When MgHgS2 (magnesium mercury sulfide) (R-3m, rhombohedral) (+0.5% biaxial strain in the (0001) plane) is calculated with WC, the energy relative to the unstrained cell is 0.287 meV/atom and the mean in-plane stress, positive in tension is 0.381 GPa.
We ran HSE06 on BaPd2Si (barium palladium silicide) (R-3m, rhombohedral) and found that its lowest optical phonon at the zone centre (negative if imaginary) is 54.16 cm⁻¹.
When GaAlB2N4 (R3m, rhombohedral) is calculated with r2SCAN, the electron effective mass is 0.41 electron masses.
When Sn2Se3 (R-3m) is calculated with LDA (VWN), the density of states within about 0.2 eV of the Fermi level is 0.400 states/eV per atom.
We ran r2SCAN on Lu2B3C (Imm2, orthorhombic) and found that its density of states within about 0.2 eV of the Fermi level is 0.189 states/eV per atom.
When CaLaPtCu (P3m1) is calculated with PET-OMat-S (machine-learned potential), the lowest optical phonon at the zone centre (negative if imaginary) is 68.74 cm⁻¹.
When LaYSiSe (R3m, rhombohedral) (on the lattice of LaYGeSe) is calculated with PBEsol (remark: doubtful), the resistivity from phonons at 300 K (in the basal plane) is 46.24 μΩ cm, the resistivity from phonons at 300 K (along c) is 68.20 μΩ cm, the electron-phonon coupling constant λ is 0.159 and the electrons' mean free path at 300 K is 10.70 nm.
When the Ir-Rh-Al compound IrRhAl4 (C2/m, monoclinic) is calculated with MS0, the calculated band gap is 0.00 eV.